Calculated properties

Within DFT (r2SCAN), IrAuZn2 (#123) is found to have an E_f of -0.2 eV atom⁻¹. Within DFT (r2SCAN), TiAuGa (#216) is found to have an E_f of -0.5 eV atom⁻¹.